First-principles data

C-terminated 3C-SiC(111) covered with 1/3 ML each of As, CN and NC at +1.5% strain / our DFT code (r²SCAN) / ionisation potential 9.92 eV / electron affinity 8.31 eV
⅔ CH3 + ⅓ CN on Ge(111) at +1% strain / HSE06 / ionisation potential 5.57 eV
⅓ CH3 + ⅓ H + ⅓ I on Si(111) at −1.7% strain / VASP (HSE06) / ionisation potential 4.93 eV / electron affinity 3.93 eV
Si-terminated 3C-SiC(111) covered with 1/3 ML each of H, OLi and SiH3 at −2.5% strain / our DFT code (r²SCAN) / ionisation potential 3.75 eV